Simulation summary

Formula & System & Functional & Remark & Electronic energy of the octet relative to the sextet [eV] \\
\hline
gaseous Mo(NH3)⁻ & sextet, anion of: amminemolybdenum & PBE0-D3(BJ)//ωB97X-D3(BJ) & the ion is at best metastable & 0.21 \\